| crystal | system | functional | remark | result |
|---|---|---|---|---|
| amorphous HfO2 bearing 6.7 fluorine atoms per square nanometer | reaction HfCp(NMe2)3 → Hf(C5H5)(NMe2)2* + NMe2* (HfCp(NMe2)3 = (cyclopentadienyl)tris(dimethylamido)hafnium), surface cell area 1.19 nm² | r2SCAN+rVV10 | not checked against measurements; one patch of a glass that a learned potential made; the slab has a lower form | reaction energy to the adsorbed products relative to the separated reactants (annealed surface) -2.50 eV |
| clean TiN(100) | reaction [C5H8N]* + Ru(EtCp)2 → EtCp* + [C5H8N]Ru(EtCp)* (Ru(EtCp)2 = bis(ethylcyclopentadienyl)ruthenium) at a full inhibitor layer of pentanenitrile (bound by BuCN → C5H8N* + ½ H2; 2.8 per nm²), less one molecule per cell,, surface cell area 1.78 nm² | optB88-vdW//r2SCAN+rVV10 | not checked against measurements | ΔE, separated reactants → adsorbed products -0.26 eV |
| amorphous SiO2 surface with an OH density of 4.1 nm⁻² | reaction O-[C3H9Si]* + NiCp2 → O-Ni(C5H5)* + [C3H9Si]C5H5 (NiCp2 = bis(cyclopentadienyl)nickel) at a full inhibitor layer of (dimethylamino)trimethylsilane (bound by SiMe3(NMe2) + H* → SiC3H9* + C2H7N; 2.8 per nm²), surface cell area 1.45 nm² | optB88-vdW//r2SCAN+rVV10 | not checked against measurements; its electronic state is in doubt; one patch of a glass that a learned potential made; the slab has a lower form | ΔE, separated reactants → adsorbed products 1.56 eV |